lithium copper aluminum sulfide (LiCuAl$_2$S$_4$) (space group I$\bar{4}$, no. 82); r2SCAN shifted to the HSE06 gap; static refractive index n(0): 2.19; ε$_∞$: 4.78; optical constant n at 589 nm: 2.26; long-wavelength birefringence: 0.021; Δn at 589 nm: 0.025; Abbe number: 21
Sr4BiPI2 (space group P2/m); r2SCAN+rVV10 shifted to the HSE06 gap; static refractive index n(0): 2.44; ε$_∞$: 5.93; optical constant n at 589 nm: 2.85; long-wavelength birefringence: 0.040; Δn at 589 nm: 0.280; threshold energy for direct absorption of 1 per micrometer: 1.70 eV
rubidium promethium plutonium telluride (Rb$_2$PmPuTe$_4$) (space group P2/m, no. 10); r2SCAN+rVV10 shifted to the HSE06 gap; static refractive index n(0): 2.40; ε$_∞$: 5.75; optical constant n at 589 nm: 2.67; long-wavelength birefringence: 0.196; Δn at 589 nm: 0.375; threshold energy for direct absorption of 1 per micrometer: 2.10 eV
N$_2$O$_4$ (space group P$\bar{1}$, no. 2); r2SCAN+rVV10 shifted to the HSE06 gap; static refractive index n(0): 1.78; ε$_∞$: 3.17; optical constant n at 589 nm: 1.83; long-wavelength birefringence: 0.695; Δn at 589 nm: 0.741; Abbe number: 22
Fe-langasite Fe$_3$Sr$_3$SbSi$_2$O$_{14}$; r2SCAN+U shifted to the HSE06 gap; static refractive index n(0): 1.81; ε$_∞$: 3.27; optical constant n at 589 nm: 1.85; long-wavelength birefringence: 0.038; Δn at 589 nm: 0.042; Abbe number: 31
WTl$_2$I$_2$Cl$_4$ (space group C2/m, no. 12); r2SCAN+U+rVV10 shifted to the HSE06 gap; static refractive index n(0): 2.29; ε$_∞$: 5.24; optical constant n at 589 nm: 2.45; long-wavelength birefringence: 0.089; Δn at 589 nm: 0.121; threshold energy for direct absorption of 1 per micrometer: 2.99 eV
HgAgPS$_4$ (space group Pc, no. 7); r2SCAN shifted to the HSE06 gap; static refractive index n(0): 2.55; ε$_∞$: 6.50; optical constant n at 589 nm: 2.75; long-wavelength birefringence: 0.066; Δn at 589 nm: 0.081; threshold energy for direct absorption of 1 per micrometer: 2.96 eV
MgSnMoO6 (space group P42nm); r2SCAN shifted to the HSE06 gap; static refractive index n(0): 2.28; ε$_∞$: 5.19; optical constant n at 589 nm: 2.41; long-wavelength birefringence: 0.102; Δn at 589 nm: 0.095; threshold energy for direct absorption of 1 per micrometer: 3.21 eV